When Ba2LaAg5S6 (space group C2/m) is calculated with r2SCAN meta-GGA, the energy of formation is -1.26 eV per atom. We ran r2SCAN meta-GGA on a (111) slab of HfMoAl6 (space group P4/mmm) and found that its work function is 4.22 eV. When Ag2InGaO4 (space group P-3m1) (carriers: electrons) is calculated with a thermal average over PBEsol's bands (fitted to HSE06's), the electrons' conductivity mass on HSE06's bands is 0.342 mₑ. When Tl3P11 (space group Cm) is calculated with HSEsol, the energy of formation is 0.05 eV per atom.